{"formula": "NiCuIr", "sg": "Imma", "case": "at 4.5 GPa", "xc": "PBEsol", "volume [Å³/atom]": 11.6}